formula & case & theory & remark & result \\
\hline
Rh + Re system (two neutral atoms in free space) & lowest-lying state found, unrestricted orbitals & scalar-relativistic LDA & unlike r2SCAN's & twice the total spin projection (2S_z) at 1.8 Å 2 \\
Mo + Ba system (two neutral atoms in free space) & lowest-lying state found, unrestricted orbitals & scalar-relativistic r2SCAN & - & twice the total spin projection (2S_z) at 0.8 Å 0.00; twice the total spin projection (2S_z) at 0.9 Å 0.00; twice the total spin projection (2S_z) at 1 Å 0.00; twice the total spin projection (2S_z) at 1.1 Å 0.00; twice the total spin projection (2S_z) at 1.2 Å 2; twice the total spin projection (2S_z) at 1.3 Å 2 \\
an isolated pair of neutral In and Au atoms & lowest electronic state found, spin-unrestricted & scalar-relativistic r2SCAN & - & twice the total spin projection (2S_z) at 1.6 Å 0.00; twice the total spin projection (2S_z) at 1.8 Å 0.00; twice the total spin projection (2S_z) at 2 Å 0.00; twice the total spin projection (2S_z) at 2.2 Å 0.00; twice the total spin projection (2S_z) at 2.4 Å 0.00 \\
Sn + Sb system (two neutral atoms in free space) & lowest-lying state found, unrestricted orbitals & scalar-relativistic r2SCAN & - & twice the total spin projection (2S_z) at 0.8 Å 3; twice the total spin projection (2S_z) at 0.9 Å 1; twice the total spin projection (2S_z) at 1 Å 1; twice the total spin projection (2S_z) at 1.1 Å 1; twice the total spin projection (2S_z) at 1.2 Å 1; twice the total spin projection (2S_z) at 1.3 Å 1 \\